DFT results

We ran PET-OMat-S (machine-learned potential) on PtAuAg2 (R-3m) and found that its bulk modulus B is 133 GPa. When monoclinic HgAg2Pd4Ta2 (#8) is calculated with PET-OMAD-S (machine-learned potential), the bulk modulus B is 182 GPa.